At the PBE0-D3(BJ) level, the gas-phase reaction Fe(nacnac)2 → Fe(nacnac) + nacnac (nacnac: N,N'-dimethyl-2,4-pentanediiminato) (remark: a ground state's spin is unsure) shows a Fe-N distance to the leaving ligand in the reactant of 1.995 Å, a total Wiberg-Mayer bond order to the leaving ligand of 0.73, a Bader charge on the leaving ligand in the reactant of -0.68 e and an electronic dissociation energy to unrelaxed fragments of 522 kJ/mol.